Computed values

A-type La$_{2}$O$_{3}$, (Y$_{\mathrm{La}}$ + Zr$_{\mathrm{La}}$) complex, charge 0, spin 1/2, about Cs symmetry, nucleus: La with 7 O at 2.39 to 2.79 Å, 3.5 Å from the atom with the most spin, mean of 2 alike | PBEsol on HSE06 geometries (remark: this charge is never the stable one; the isotropic part lacks core polarization) | isotropic part of the ¹³⁹La hyperfine tensor: 3.99 MHz | ¹³⁹La dipolar hyperfine term A$_{dip}$ (A∥ = A$_{iso}$ + 2A_dip): 4.12 MHz